## LiVO$_3$ (space group Cm)
GGA-PBEsol results
density ρ: 2.304 g/cm3
mean distance to the closest neighbouring atom: 1.722 angstrom
a: 10.88 angstrom
lattice constant b: 3.115 angstrom
cell parameter along the c axis: 5.049 angstrom
∠(a, c) of the conventional cell: 116.8 degrees
experiment: LiVO3 (C2/c): density = 3.005 g/cm³ (single crystal, Archimedes)

## ordered Zr$_{0.5}$Ti$_{0.5}$V$_5$ (space group C2/m)
r2SCAN meta-GGA results
density ρ: 6.252 g/cm3
mean distance to the closest neighbouring atom: 2.516 angstrom
a: 8.862 angstrom
lattice constant b: 6.109 angstrom
cell parameter along the c axis: 6.741 angstrom
∠(a, c) of the conventional cell: 109.3 degrees

## L12 Ni$_3$Mn (space group Pm$\bar{3}$m)
r2SCAN meta-GGA results
density ρ: 8.587 g/cm3
mean distance to the closest neighbouring atom: 2.509 angstrom
a: 3.548 angstrom
average Mn-site bond length (12 nearest neighbors): 2.509 angstrom
experiment: a = 3.593 Å (L1_2)

## ordered La$_3$NSe$_{1.5}$S$_{0.5}$ (space group C2)
r2SCAN meta-GGA results
density ρ: 6.377 g/cm3
mean distance to the closest neighbouring atom: 2.770 angstrom
a: 7.090 angstrom
lattice constant b: 12.67 angstrom
cell parameter along the c axis: 7.083 angstrom
∠(a, c) of the conventional cell: 112.3 degrees

## ordered CuAlSe$_{0.5}$S$_{1.5}$ (space group C2)
HSE06 hybrid DFT results
density ρ: 3.804 g/cm3
mean distance to the closest neighbouring atom: 2.296 angstrom
a: 11.88 angstrom
lattice constant b: 5.406 angstrom
cell parameter along the c axis: 5.421 angstrom
∠(a, c) of the conventional cell: 116.7 degrees

## ordered In$_{0.5}$Ga$_{0.5}$As (space group Pmn2$_1$)
r2SCAN meta-GGA results
density ρ: 5.443 g/cm3
mean distance to the closest neighbouring atom: 2.498 angstrom
a: 4.143 angstrom
lattice constant b: 7.226 angstrom
cell parameter along the c axis: 6.815 angstrom
average As-site bond length (4 nearest neighbors): 2.552 angstrom

## W2SiGe (space group P2/m)
GGA-PBEsol results
density ρ: 13.11 g/cm3
mean distance to the closest neighbouring atom: 2.557 angstrom
a: 2.802 angstrom
lattice constant b: 4.004 angstrom
cell parameter along the c axis: 5.356 angstrom
∠(a, c) of the conventional cell: 99.05 degrees

## Ag$_2$Cu$_4$AsPS$_8$ (space group Pm)
HSE06 hybrid DFT results
density ρ: 4.461 g/cm3
mean distance to the closest neighbouring atom: 2.225 angstrom
a: 6.255 angstrom
lattice constant b: 7.748 angstrom
cell parameter along the c axis: 6.393 angstrom
∠(a, c) of the conventional cell: 90.02 degrees

## CaCd$_2$GeSi (space group I4mm)
r2SCAN meta-GGA results
density ρ: 5.468 g/cm3
mean distance to the closest neighbouring atom: 2.716 angstrom
a: 4.414 angstrom
cell parameter along the c axis: 11.40 angstrom
average Cd-site bond length (4 nearest neighbors): 2.754 angstrom

## Mo$_3$Ni (space group Pm$\bar{3}$n)
GGA-PBEsol results
density ρ: 10.21 g/cm3
mean distance to the closest neighbouring atom: 2.486 angstrom
a: 4.830 angstrom
average distance between Mo and its 14 nearest neighbours: 2.807 angstrom

## PtCoNi$_2$Si$_2$ (space group P4mm)
r2SCAN meta-GGA results
density ρ: 9.971 g/cm3
mean distance to the closest neighbouring atom: 2.273 angstrom
a: 3.458 angstrom
cell parameter along the c axis: 5.956 angstrom
average Co-site bond length (13 nearest neighbors): 2.702 angstrom

## MgHg$_2$Sn$_2$Se$_5$ (space group R3m)
r2SCAN meta-GGA results
density ρ: 7.179 g/cm3
mean distance to the closest neighbouring atom: 2.863 angstrom
a: 4.102 angstrom
average Hg-site bond length (6 nearest neighbors): 2.904 angstrom

## Pb$_2$CrSbO$_6$ (space group C2/m)
GGA-PBEsol results
density ρ: 9.160 g/cm3
mean distance to the closest neighbouring atom: 2.106 angstrom
a: 9.675 angstrom
lattice constant b: 5.586 angstrom
cell parameter along the c axis: 5.648 angstrom
∠(a, c) of the conventional cell: 125.6 degrees

## CaAgZn$_2$Al (space group Imm2)
r2SCAN meta-GGA results
density ρ: 5.184 g/cm3
mean distance to the closest neighbouring atom: 2.687 angstrom
a: 4.125 angstrom
lattice constant b: 4.133 angstrom
cell parameter along the c axis: 11.49 angstrom
average Ca-site bond length (16 nearest neighbors): 3.365 angstrom

## Fr$_2$NaGaClF$_5$ (space group I4mm)
r2SCAN meta-GGA results
density ρ: 5.554 g/cm3
mean distance to the closest neighbouring atom: 2.256 angstrom
a: 6.610 angstrom
cell parameter along the c axis: 9.159 angstrom
average nearest-neighbor distance for fluorine atoms: 1.906 angstrom
average nearest-neighbor distance for chlorine atoms: 2.444 angstrom

## ordered WS$_{0.5}$Se$_{1.5}$ (space group P$\bar{3}$m1)
r2SCAN+rVV10 results
density ρ: 8.713 g/cm3
mean distance to the closest neighbouring atom: 2.492 angstrom
a: 6.571 angstrom
cell parameter along the c axis: 6.490 angstrom
average W-site bond length (6 nearest neighbors): 2.513 angstrom

## Sr2CuZn (space group R3m)
r2SCAN meta-GGA results
density ρ: 3.846 g/cm3
mean distance to the closest neighbouring atom: 2.888 angstrom
a: 4.377 angstrom
cell parameter along the c axis: 23.74 angstrom
average Zn-site bond length (3 nearest neighbors): 2.527 angstrom

## Zn$_3$Se$_2$Te (space group Pmm2)
GGA-PBEsol results
density ρ: 5.524 g/cm3
mean distance to the closest neighbouring atom: 2.476 angstrom
a: 4.092 angstrom
lattice constant b: 12.28 angstrom
cell parameter along the c axis: 5.761 angstrom
average Zn-site bond length (4 nearest neighbors): 2.505 angstrom

## Ta$_4$WCr (space group P4/mmm)
r2SCAN meta-GGA results
density ρ: 16.03 g/cm3
mean distance to the closest neighbouring atom: 2.732 angstrom
a: 3.189 angstrom
cell parameter along the c axis: 9.775 angstrom
average Cr-site bond length (8 nearest neighbors): 2.700 angstrom

## BaCaCuAl (space group R3m)
r2SCAN meta-GGA results
density ρ: 3.300 g/cm3
mean distance to the closest neighbouring atom: 2.911 angstrom
a: 4.412 angstrom
cell parameter along the c axis: 23.99 angstrom
average Al-site bond length (3 nearest neighbors): 2.548 angstrom

## InSb2S (space group P-1)
GGA-PBEsol results
density ρ: 5.987 g/cm3
mean distance to the closest neighbouring atom: 2.721 angstrom
a: 4.059 angstrom
cell parameter along the c axis: 8.757 angstrom
average S-site bond length (3 nearest neighbors): 2.593 angstrom

## CoInSn$_4$ (space group P4/mmm)
r2SCAN meta-GGA results
density ρ: 7.306 g/cm3
mean distance to the closest neighbouring atom: 2.772 angstrom
a: 4.477 angstrom
cell parameter along the c axis: 7.356 angstrom
average In-site bond length (8 nearest neighbors): 3.111 angstrom

## rock-salt NaCl (space group Fm-3m), +1.6% biaxial strain in the (110) plane
r2SCAN meta-GGA results
density ρ: 2.180 g/cm3
mean distance to the closest neighbouring atom: 2.801 angstrom
shortest bond length from Cl to its first coordination sphere: 2.801 angstrom
distance from chlorine to the furthest atom in its first coordination sphere: 2.838 angstrom
strain along the (110) plane normal: -1.014 %
experiment: unstrained NaCl (Fm-3m): density = 2.16 g/cm³ (300 K)

## YZrP (space group Fmmm)
r2SCAN meta-GGA results
density ρ: 5.603 g/cm3
mean distance to the closest neighbouring atom: 2.874 angstrom
average distance between Zr and its 8 nearest neighbours: 2.848 angstrom